Relaxed structures from a DFT study of interstitial O near the interface of amorphous ZrO2 on amorphous Al2O3

They can include metastable forms and reference structures, such as a clean host or a free molecule. Learned potentials proposed many of the starting structures, and made any amorphous part.

A periodic cell (Al52O159Zr40), relaxed in r2SCAN:
251
Lattice="11 0 0 0 11 0 0 0 23.5601" pbc="T T T"
Al 3.269 7.09 0.042
O 0.652 4.474 0.116
Zr 0 6.53 0.149
O 6.137 0.12 0.205
Zr 1.144 9.427 0.368
O 9.509 3.037 0.509
O 3.73 5.335 0.496
O 7.035 7.198 0.536
O 2.288 0.131 0.571
Zr 4.542 2.514 0.559
Zr 7.971 1.73 0.753
Zr 4.591 9.954 1.03
O 10.104 8.26 1.074
Zr 8.031 8.848 1.103
O 1.688 7.497 1.208
O 4.369 7.756 1.357
O 8.483 10.894 1.432
O 7.42 4.962 1.614
O 0.817 1.897 1.661
Zr 5.378 5.879 1.897
O 4.331 1.179 1.965
O 6.297 9.512 2.009
Zr 10.943 3.75 2.142
O 5.013 3.762 2.1
O 10.204 5.828 2.115
O 0.899 9.693 2.423
O 6.949 1.628 2.641
O 3.456 9.91 2.676
Zr 2.106 0.571 2.753
O 1.584 4.271 3.024
Zr 10.653 7.978 3.082
Zr 2.953 7.974 3.205
O 8.57 8.925 3.162
Zr 8.272 5.305 3.435
O 3.92 6.19 3.356
O 6.649 6.695 3.403
Zr 7.403 10.761 3.402
O 9.473 3.558 3.601
Zr 5.178 2.416 3.679
O 1.303 6.966 3.852
O 3.304 1.582 4.127
O 8.995 0.631 4.348
O 6.936 3.923 4.281
O 9.409 6.907 4.421
O 0.979 0.702 4.452
Zr 2.575 5.047 4.543
O 6.159 9.661 4.614
O 4.354 3.971 4.71
Zr 7.487 7.939 4.937
O 0.005 8.913 4.955
Zr 8.349 2.476 5.085
O 3.443 8.477 5.086
O 6.409 1.528 5.229
O 1.787 3.421 5.613
Zr 10.447 10.762 5.564
O 7.522 5.972 5.743
O 8.646 9.422 5.795
Zr 2.316 1.422 5.97
Zr 5.763 4.824 6.011
Zr 10.85 7.151 6.141
O 1.573 5.947 6.182
Zr 4.759 9.458 6.188
O 4.126 0.429 6.326
O 10.097 1.973 6.293
O 10.174 5.16 6.31
O 4.159 6.008 6.47
O 6.49 8.3 6.714
O 7.773 3.419 6.787
O 1.304 10.856 6.788
O 4.856 3.295 7.2
Zr 0.737 4.124 7.206
Zr 5.751 1.439 7.422
O 1.083 8.111 7.492
O 7.796 0.799 7.572
Zr 8.488 5.216 7.581
Zr 7.81 9.692 7.621
O 9.946 10.489 7.635
Zr 2.845 6.922 7.73
O 9.408 7.268 7.729
O 1.624 2.341 7.902
O 6.418 5.309 7.99
O 3.739 8.772 7.987
O 5.822 10.386 7.958
Zr 9.547 1.633 8.245
O 10.032 3.745 8.463
Zr 0.765 9.898 8.497
O 1.531 5.45 8.563
O 4.005 1.035 8.923
Zr 5.097 4.229 9.05
O 6.196 2.433 9.221
O 4.098 6.074 9.437
O 0.04 0.797 9.529
O 8.406 9.283 9.514
O 8.578 5.571 9.618
Zr 4.324 10.075 9.562
Zr 2.253 1.8 9.797
O 3.216 3.669 9.802
Zr 9.489 7.436 9.939
O 2.208 10.452 9.861
O 8.928 2.171 10.135
O 0.063 8.737 10.074
O 5.803 8.514 10.163
O 2.294 7.428 10.279
Zr 2.115 5.349 10.513
Zr 9.61 4.047 10.637
O 0.827 3.71 10.655
O 5.844 10.965 10.72
Zr 5.629 1.908 11.111
O 5.605 4.066 11.083
O 10.678 6.073 11.102
Zr 4.502 7.284 11.085
Zr 7.298 9.623 11.211
Zr 10.2 0.854 11.466
O 3.711 1.624 11.467
O 3.696 9.127 11.473
O 8.476 7.858 11.625
Zr 1.58 8.963 11.592
O 1.295 1.441 11.783
O 8.233 0.342 11.947
O 8.261 4.468 12.17
O 3.261 5.934 12.206
O 6.191 6.577 12.215
O 10.182 2.728 12.289
Al 6.539 4.844 12.291
O 10.955 10.113 12.307
Al 0.893 3.174 12.379
Al 2.749 1.232 12.924
O 6.484 2.12 12.94
Al 10.788 6.292 12.882
O 1.149 7.468 13.033
Al 7.568 7.358 13.138
O 0.699 4.793 13.207
O 6.968 9.108 13.181
O 2.126 10.469 13.398
Al 8.12 1.348 13.523
O 2.242 2.917 13.547
O 9.125 6.326 13.702
O 4.26 0.648 13.825
Al 2.766 6.6 13.81
O 9.816 0.741 13.873
O 6.628 4.636 14.053
Al 8.415 4.56 14.145
O 3.569 8.196 14.139
Al 0.33 10.683 14.057
Al 5.63 1.544 14.407
Al 3.594 10.019 14.422
O 8.647 2.828 14.47
O 7.035 0.478 14.727
O 4.389 5.875 14.662
Al 1.534 4.091 14.835
Al 6.863 9.71 14.846
O 6.783 7.318 14.912
O 0.868 1.207 15.054
Al 10.229 2.128 15.084
O 1.954 5.833 15.245
Al 4.922 7.543 15.183
Al 5.407 4.628 15.306
O 5.192 9.502 15.442
O 10.827 9.644 15.392
O 10.833 3.838 15.476
O 5.221 2.832 15.557
O 8.239 9.178 15.819
O 3.057 10.792 15.939
O 8.424 5.21 15.97
Al 8.207 7.309 16.084
Al 2.19 1.335 16.209
O 2.389 3.195 16.16
O 9.981 7.076 16.378
O 9.665 1.229 16.505
Al 9.34 10.425 16.518
Al 10.233 5.182 16.6
Al 0.054 8.45 16.674
O 4.322 7.37 16.845
Al 2.244 6.245 16.984
O 5.845 4.892 17.062
Al 4.341 10.306 17.162
Al 5.491 2.422 17.325
O 1.621 7.912 17.325
O 5.269 0.751 17.428
O 7.239 2.849 17.54
Al 7.634 4.661 17.508
O 0.704 5.489 17.528
Al 8.515 1.662 17.736
O 7.357 7.16 17.67
O 10.338 9.68 17.804
O 8.028 10.98 17.768
O 2.443 1.542 17.919
Al 2.496 3.387 17.95
Al 5.614 7.634 17.988
O 9.56 4.364 18.101
O 3.167 5.185 18.075
O 5.545 9.358 18.185
O 2.958 10.066 18.364
O 4.366 3.168 18.564
Al 4.878 4.995 18.622
Al 2.128 8.648 18.859
Al 6.924 10.213 18.856
O 1.125 3.534 19.124
Al 0.12 5.044 19.208
O 9.133 2.045 19.315
O 7.596 5.112 19.255
O 5.302 6.599 19.347
Al 2.627 0.501 19.414
Al 10.67 10.352 19.408
Al 7.995 6.952 19.457
O 9.727 6.83 19.648
O 0.81 0.624 19.718
O 7.667 8.836 19.69
Al 8.794 3.828 19.77
O 0.675 8.972 19.831
O 1.116 6.233 20.134
O 3.044 7.909 20.142
O 6.716 0.402 20.212
Al 0.936 2.297 20.381
O 5.297 4.453 20.421
O 2.691 1.985 20.461
Al 3.934 3.195 20.511
Al 10.998 7.535 20.588
O 9.428 10.742 20.565
Al 8.263 1.26 20.696
O 10.232 4.228 20.737
O 3.7 10.625 20.709
O 7.82 3.025 21.046
Al 2.682 6.291 20.967
Al 5.699 6.087 21.16
O 7.235 6.977 21.171
Al 5.237 0.32 21.277
O 2.945 4.502 21.301
O 5.094 2.184 21.385
Al 7.218 8.714 21.401
Al 3.934 8.88 21.366
O 5.627 9.414 21.683
Al 6.323 3.458 21.763
O 4.3 6.946 21.922
O 0.368 2.363 22.089
O 0.028 8.038 22.294
Al 9.496 10.582 22.319
O 8.467 0.996 22.458
O 6.364 5.059 22.547
Al 10.261 3.807 22.552
O 1.916 6.314 22.617
O 8.368 9.254 22.625
O 9.359 5.476 22.946
O 3.095 8.914 23.015
O 4.879 0.488 23.092
Al 2.413 4.533 23.061
O 0.02 10.906 23.097
O 2.677 2.762 23.406
Al 1.204 1.486 23.482
O 6.451 2.739 23.45
Al 7.699 5.66 23.527

A periodic cell (Al52O159Zr40, charge +1, net moment 1 μB), relaxed in r2SCAN:
251
Lattice="11 0 0 0 11 0 0 0 23.5601" pbc="T T T"
O 0.688 4.503 0.146
Al 3.248 7.14 0.061
Zr 0.007 6.547 0.153
Zr 4.67 2.31 0.439
Zr 1.07 9.447 0.371
O 9.606 3.088 0.517
O 3.72 5.421 0.543
O 7.057 7.238 0.548
O 2.205 0.132 0.644
Zr 8.105 1.814 0.805
O 10.088 8.29 1.054
Zr 8.034 8.895 1.065
Zr 4.493 9.959 1.07
O 1.649 7.529 1.261
O 4.344 7.791 1.398
O 8.531 10.936 1.43
O 7.417 4.984 1.613
O 0.811 1.94 1.698
O 6.3 9.722 1.834
Zr 5.337 5.817 1.873
O 4.423 1.063 1.959
O 4.977 3.69 2.017
O 10.194 5.866 2.126
Zr 10.973 3.805 2.164
O 0.79 9.742 2.439
O 6.986 1.652 2.626
O 3.37 9.878 2.725
Zr 2.038 0.564 2.775
O 1.606 4.314 3.054
Zr 10.629 8.016 3.063
O 8.51 8.935 3.137
Zr 2.934 7.936 3.236
Zr 8.259 5.33 3.414
O 3.915 6.161 3.367
O 6.625 6.697 3.4
Zr 7.406 10.778 3.403
Zr 5.174 2.392 3.599
O 9.467 3.581 3.587
O 1.249 7.013 3.901
O 3.294 1.563 4.095
O 6.922 3.923 4.245
O 9.023 0.677 4.297
O 9.369 6.937 4.419
O 0.96 0.724 4.492
O 6.085 9.608 4.514
Zr 2.618 5.017 4.584
O 4.37 3.918 4.698
Zr 7.441 7.943 4.901
Zr 8.339 2.493 5.05
O 10.93 8.937 4.967
O 6.44 1.48 5.194
O 3.419 8.399 5.156
O 1.785 3.395 5.625
Zr 10.414 10.783 5.555
O 7.485 5.978 5.747
O 8.541 9.539 5.744
Zr 2.342 1.421 5.963
Zr 5.782 4.76 5.99
Zr 10.827 7.131 6.084
O 1.529 5.914 6.158
Zr 4.758 9.457 6.154
O 4.152 0.435 6.318
O 10.055 1.994 6.309
O 10.123 5.147 6.303
O 4.109 5.913 6.458
O 7.66 3.444 6.745
O 6.468 8.312 6.692
O 1.341 10.852 6.803
O 4.83 3.259 7.205
Zr 0.688 4.096 7.183
Zr 5.777 1.434 7.409
O 1.048 8.099 7.439
O 7.81 0.789 7.635
Zr 8.443 5.223 7.571
Zr 2.814 6.921 7.645
Zr 7.816 9.669 7.617
O 9.969 10.456 7.619
O 9.35 7.288 7.703
O 1.588 2.327 7.919
O 6.37 5.326 8.007
O 3.722 8.761 7.972
O 5.828 10.376 7.957
Zr 9.577 1.594 8.266
O 9.982 3.73 8.457
O 1.501 5.431 8.525
Zr 0.811 9.879 8.461
O 4.021 1.01 8.947
Zr 5.055 4.223 9.032
O 6.187 2.457 9.226
O 0.056 0.739 9.546
O 3.992 6.146 9.457
O 8.467 9.301 9.531
Zr 4.345 10.024 9.543
O 8.562 5.574 9.618
Zr 2.255 1.771 9.792
O 3.187 3.686 9.785
Zr 9.465 7.414 9.919
O 2.23 10.433 9.883
O 1.998 7.504 10.073
O 5.889 8.49 10.14
O 0.106 8.668 10.096
O 8.958 2.139 10.153
Zr 2.051 5.329 10.465
O 0.826 3.679 10.639
Zr 9.606 4.036 10.633
O 5.811 10.926 10.787
Zr 5.621 1.891 11.093
O 5.573 4.109 11.078
O 10.69 6.036 11.078
Zr 4.721 7.175 11.093
Zr 7.347 9.641 11.223
O 3.689 8.914 11.357
Zr 10.213 0.873 11.484
O 3.706 1.675 11.466
O 8.513 7.857 11.63
Zr 1.573 8.988 11.635
O 1.305 1.438 11.792
O 8.238 0.356 11.958
O 3.198 6.08 12.096
O 8.285 4.429 12.173
O 6.291 6.518 12.236
O 10.205 2.745 12.3
Al 6.572 4.756 12.321
O 10.966 10.113 12.311
Al 0.917 3.177 12.383
Al 2.765 1.244 12.927
O 6.489 2.159 12.92
Al 10.798 6.279 12.863
O 1.125 7.488 13.021
O 0.761 4.813 13.18
Al 7.63 7.347 13.16
O 6.993 9.089 13.175
O 2.151 10.463 13.382
Al 8.131 1.363 13.529
O 2.26 2.919 13.557
O 9.155 6.301 13.694
O 4.288 0.64 13.783
Al 2.761 6.624 13.781
O 9.836 0.751 13.863
O 6.654 4.613 14.083
O 3.575 8.207 14.122
Al 0.34 10.689 14.076
Al 8.443 4.556 14.187
Al 5.636 1.558 14.386
Al 3.623 10.026 14.425
O 8.659 2.822 14.485
O 4.411 5.868 14.578
O 7.032 0.484 14.703
Al 1.556 4.109 14.844
Al 6.873 9.714 14.839
O 6.808 7.308 14.909
O 0.884 1.209 15.061
Al 10.245 2.133 15.094
O 1.987 5.85 15.236
Al 4.933 7.535 15.159
Al 5.401 4.622 15.307
O 5.204 9.489 15.423
O 10.84 9.645 15.4
O 10.842 3.859 15.452
O 5.211 2.815 15.565
O 8.244 9.191 15.82
O 3.1 10.838 15.922
O 8.448 5.213 15.981
Al 8.21 7.329 16.111
Al 2.204 1.357 16.22
O 2.396 3.208 16.173
O 9.985 7.088 16.395
O 9.672 1.231 16.51
Al 9.335 10.431 16.549
Al 10.258 5.2 16.616
Al 0.064 8.459 16.692
O 4.306 7.323 16.811
Al 2.298 6.259 16.986
O 5.847 4.898 17.053
Al 4.329 10.318 17.177
Al 5.508 2.403 17.338
O 1.625 7.908 17.335
O 5.316 0.724 17.488
O 7.251 2.856 17.514
Al 7.635 4.664 17.5
O 0.748 5.481 17.523
Al 8.52 1.669 17.743
O 7.336 7.173 17.668
O 10.35 9.698 17.819
O 8.019 10.991 17.781
O 2.492 1.552 17.926
Al 2.539 3.394 17.969
Al 5.585 7.616 17.979
O 9.601 4.38 18.117
O 3.2 5.172 18.082
O 5.508 9.337 18.165
O 2.92 10.068 18.328
O 4.414 3.156 18.594
Al 4.908 4.971 18.645
Al 6.847 10.267 18.845
Al 2.114 8.654 18.87
O 1.175 3.527 19.152
Al 0.162 5.019 19.204
O 7.598 5.123 19.235
O 9.111 2.072 19.321
Al 2.671 0.495 19.414
O 5.296 6.588 19.351
Al 10.679 10.378 19.428
Al 7.972 6.985 19.451
O 0.846 0.633 19.732
O 9.695 6.896 19.655
O 7.602 8.878 19.681
Al 8.805 3.856 19.775
O 0.672 8.988 19.85
O 3.034 7.904 20.14
O 6.674 0.442 20.24
O 1.1 6.235 20.151
Al 1 2.291 20.408
O 2.753 1.969 20.487
O 5.323 4.443 20.459
Al 3.966 3.202 20.6
Al 10.982 7.548 20.592
O 3.775 10.599 20.624
O 9.423 10.795 20.568
Al 8.233 1.293 20.706
O 10.248 4.248 20.74
Al 2.666 6.298 20.993
O 7.823 3.064 21.055
Al 5.682 6.108 21.174
O 7.226 6.989 21.166
Al 5.258 0.288 21.392
O 2.957 4.511 21.351
Al 7.197 8.728 21.391
Al 3.921 8.88 21.366
O 5.08 2.236 21.629
O 5.609 9.389 21.744
Al 6.372 3.509 21.844
O 4.283 6.965 21.932
O 0.426 2.403 22.107
O 0.024 8.053 22.302
Al 9.474 10.631 22.316
O 8.424 1.027 22.485
Al 10.314 3.848 22.544
O 6.338 5.12 22.591
O 1.912 6.334 22.645
O 8.35 9.297 22.601
O 4.297 0.333 23.045
O 9.37 5.491 22.952
O 3.032 8.92 23.016
Al 2.46 4.538 23.124
O 10.997 10.947 23.089
O 5.774 0.416 23.308
Al 1.23 1.543 23.523
O 2.742 2.775 23.483
O 6.611 2.848 23.538
Al 7.708 5.701 23.536

A periodic cell (Al52O159Zr40, charge +1, net moment 1 μB), relaxed in r2SCAN:
251
Lattice="11 0 0 0 11 0 0 0 23.5601" pbc="T T T"
O 0.656 4.492 0.121
Zr 10.986 6.539 0.148
Al 3.275 7.12 0.06
O 6.191 10.995 0.261
Zr 1.117 9.444 0.376
Zr 4.567 2.445 0.515
O 9.527 3.047 0.524
O 3.721 5.382 0.534
O 6.989 7.243 0.544
O 2.313 0.132 0.571
Zr 8.012 1.721 0.781
O 10.039 8.261 1.053
Zr 8.025 8.88 1.102
Zr 4.475 9.98 1.079
O 1.635 7.531 1.264
O 4.351 7.789 1.406
O 8.468 10.864 1.473
O 7.402 4.992 1.59
O 0.835 1.919 1.658
O 4.34 1.12 1.944
Zr 5.354 5.855 1.887
O 5.002 3.71 2.06
Zr 10.976 3.781 2.144
O 10.2 5.845 2.105
O 6.235 9.664 2.159
O 0.785 9.766 2.402
O 6.97 1.61 2.627
O 3.355 9.889 2.723
Zr 2.084 0.603 2.769
O 1.598 4.299 3.054
Zr 10.622 8.021 3.06
O 8.544 8.891 3.143
Zr 2.93 7.935 3.255
Zr 8.278 5.306 3.392
O 3.912 6.164 3.369
O 6.637 6.697 3.394
Zr 5.223 2.369 3.637
O 9.502 3.613 3.598
Zr 7.499 10.791 3.571
O 1.235 7.035 3.934
O 3.337 1.569 4.116
O 9.175 0.783 4.165
O 6.939 3.897 4.24
O 9.394 6.902 4.402
O 6.055 9.481 4.433
O 1.012 0.74 4.473
Zr 2.641 4.981 4.594
O 4.4 3.911 4.705
Zr 7.494 7.901 4.879
Zr 8.391 2.509 5.046
O 10.86 8.944 4.976
O 6.551 1.366 5.135
O 3.402 8.427 5.138
Zr 10.439 10.837 5.526
O 1.812 3.381 5.636
O 8.397 9.78 5.579
O 7.514 5.96 5.714
Zr 2.368 1.403 5.992
Zr 5.801 4.768 6.009
Zr 10.908 7.13 6.075
O 1.608 5.899 6.18
Zr 4.735 9.42 6.205
O 4.183 0.398 6.286
O 10.06 1.964 6.299
O 10.194 5.161 6.308
O 4.166 5.942 6.464
O 6.514 8.329 6.637
O 7.728 3.442 6.736
O 1.32 10.852 6.775
O 4.871 3.245 7.196
Zr 0.741 4.108 7.221
Zr 5.763 1.408 7.484
Zr 8.492 5.238 7.549
O 1.1 8.081 7.461
O 9.352 7.347 7.615
Zr 7.829 9.71 7.578
O 9.932 10.443 7.563
O 7.792 0.809 7.679
Zr 2.858 6.887 7.723
O 1.593 2.314 7.912
O 6.422 5.293 7.988
O 3.754 8.748 7.973
O 5.838 10.344 7.95
Zr 9.562 1.624 8.275
O 10.015 3.736 8.443
Zr 0.756 9.873 8.466
O 1.531 5.439 8.563
O 3.998 1.006 8.871
Zr 5.095 4.215 9.053
O 6.185 2.421 9.25
O 4.101 6.06 9.436
O 0.008 0.738 9.524
O 8.401 9.3 9.493
O 8.608 5.601 9.57
Zr 4.323 10.059 9.57
Zr 2.258 1.785 9.795
O 3.213 3.652 9.79
O 2.204 10.437 9.829
Zr 9.474 7.461 9.914
O 0.067 8.723 10.049
O 8.941 2.181 10.143
O 5.798 8.511 10.164
O 2.297 7.419 10.27
Zr 2.113 5.348 10.521
O 0.822 3.709 10.642
Zr 9.614 4.067 10.636
O 5.84 10.969 10.696
O 5.596 4.06 11.09
O 10.67 6.079 11.092
Zr 4.502 7.276 11.089
Zr 5.646 1.904 11.154
Zr 7.298 9.631 11.199
O 3.721 1.595 11.449
Zr 10.187 0.862 11.479
O 3.69 9.124 11.464
O 8.475 7.862 11.603
Zr 1.572 8.961 11.583
O 1.3 1.442 11.762
O 8.212 0.362 11.945
O 8.255 4.471 12.149
O 3.265 5.931 12.206
O 6.193 6.579 12.21
O 10.188 2.741 12.289
Al 6.534 4.846 12.295
O 10.952 10.112 12.296
Al 0.899 3.177 12.371
Al 2.752 1.227 12.918
Al 10.791 6.294 12.872
O 6.479 2.13 12.975
O 1.151 7.471 13.021
Al 7.574 7.361 13.13
O 0.716 4.801 13.192
O 6.981 9.112 13.171
O 2.124 10.471 13.392
Al 8.115 1.35 13.539
O 2.245 2.91 13.538
O 9.126 6.325 13.689
O 4.26 0.648 13.826
Al 2.77 6.599 13.813
O 9.821 0.747 13.859
O 6.634 4.645 14.055
O 3.57 8.196 14.139
Al 0.332 10.683 14.054
Al 8.419 4.566 14.15
Al 5.627 1.533 14.438
Al 3.59 10.018 14.426
O 8.652 2.833 14.469
O 7.038 0.469 14.737
O 4.393 5.878 14.665
Al 1.541 4.091 14.833
Al 6.865 9.697 14.846
O 6.787 7.331 14.91
O 0.867 1.208 15.055
Al 10.233 2.133 15.083
O 1.956 5.834 15.247
Al 4.922 7.546 15.188
Al 5.411 4.631 15.31
O 5.192 9.502 15.443
O 10.825 9.644 15.386
O 10.837 3.846 15.471
O 5.222 2.839 15.567
O 8.24 9.177 15.828
O 3.053 10.787 15.945
O 8.427 5.214 15.971
Al 8.208 7.311 16.09
Al 2.188 1.333 16.214
O 2.389 3.193 16.163
O 9.984 7.079 16.378
O 9.658 1.231 16.499
Al 9.342 10.426 16.519
Al 10.239 5.188 16.603
Al 0.061 8.452 16.669
O 4.326 7.37 16.853
Al 2.249 6.247 16.988
O 5.847 4.892 17.07
Al 4.346 10.306 17.164
Al 5.493 2.427 17.334
O 1.628 7.917 17.328
O 5.269 0.755 17.409
O 7.243 2.851 17.549
Al 7.638 4.664 17.512
O 0.706 5.499 17.538
Al 8.517 1.661 17.74
O 7.358 7.152 17.678
O 10.348 9.684 17.8
O 8.039 10.977 17.784
O 2.436 1.545 17.926
Al 2.493 3.389 17.955
Al 5.616 7.631 17.999
O 9.561 4.371 18.106
O 3.171 5.183 18.079
O 5.553 9.359 18.192
O 2.971 10.073 18.383
O 4.368 3.163 18.583
Al 4.879 4.989 18.628
Al 2.132 8.655 18.862
Al 6.938 10.201 18.866
O 1.125 3.547 19.134
Al 0.115 5.057 19.217
O 9.135 2.047 19.322
O 7.595 5.109 19.265
Al 2.622 0.509 19.424
O 5.302 6.593 19.363
Al 10.672 10.359 19.401
Al 8 6.939 19.465
O 0.807 0.631 19.73
O 9.732 6.824 19.664
O 7.674 8.818 19.701
Al 8.793 3.825 19.773
O 0.676 8.979 19.832
O 6.712 0.417 20.207
O 1.111 6.234 20.164
O 3.038 7.915 20.156
Al 0.931 2.308 20.384
O 5.306 4.437 20.437
O 2.687 1.996 20.471
Al 3.929 3.202 20.536
Al 0 7.549 20.595
O 9.425 10.742 20.56
Al 8.265 1.26 20.703
O 10.225 4.226 20.749
O 3.685 10.637 20.743
Al 2.677 6.304 20.988
O 7.816 3.02 21.056
Al 5.687 6.082 21.168
O 7.242 6.953 21.202
Al 5.246 0.3 21.267
O 2.955 4.521 21.332
Al 7.224 8.695 21.407
Al 3.936 8.882 21.373
O 5.053 2.186 21.479
O 5.635 9.404 21.634
Al 6.328 3.453 21.787
O 4.3 6.96 21.942
O 0.379 2.377 22.1
O 0.038 8.068 22.305
Al 9.506 10.575 22.306
O 8.466 0.98 22.471
Al 10.259 3.813 22.558
O 6.328 5.052 22.58
O 1.92 6.343 22.65
O 8.378 9.248 22.623
O 9.347 5.494 22.952
O 3.1 8.927 23.046
O 4.983 0.407 23.108
Al 2.424 4.553 23.086
O 0.019 10.928 23.103
O 2.695 2.781 23.426
Al 1.219 1.504 23.48
O 6.492 2.7 23.465
Al 7.676 5.712 23.503
